Ba(N₃)Cl(001) slab (space group P2₁/m), N termination above 2 N
functional: DFT-r2SCAN
specific surface energy: 0.19 J/m²

PtTi₄S₈(201̄) slab (space group C2/m), half a plane of Pt termination above 3 S
functional: DFT-r2SCAN
specific surface energy: 0.34 J/m²